Computed values

Calculations on an N atom (bonded to 4 Ga at 1.89 to 2.01 Å; 2.8 Å from the defect's centre; 1.4 Å into the GaN from the interface at the Ga face (0001) of GaN) at an O vacancy with added F (charge 0; spin moment 1 μB; 1.0 Å into the amorphous SiO2 from the interface at the Ga face (0001) of GaN) in a stack of SiO2 on polar-face GaN with PBEsol ΔSCF on HSE06 geometries (remark: atoms' shifts narrowly missed their lab check; one small model of the interface) yield an initial-state component of the N 1s binding-energy shift, referenced to the average peak position inside the pristine GaN of -0.20 eV and a N 1s core-level shift due to final-state screening, measured from the interior average of the GaN with the defect absent of 0.00 eV.